HSE06 on r2SCAN geometries gives an O atom (bonded to 4 In; 2.46 Å from the defect) at an O vacancy holding one H (charge +1; as H on metal; the missing O was bonded to 3 In and 1 Zn; nearest metals Zn at 2.1 Å, In at 2.1 Å, In at 2.6 Å, In at 2.8 Å and Ga at 3.0 Å) in amorphous form of InGaZnO4 (remark: such values missed their lab check; a learned potential made the glass; the structure isn't a minimum in HSE06) a ¹⁷O quadrupolar coupling constant C_Q of -3.02 MHz.